Calculated properties

When Be2Si2P3As (#5) is calculated with PBEsol0, the theoretical smallest direct gap is 2.359 eV.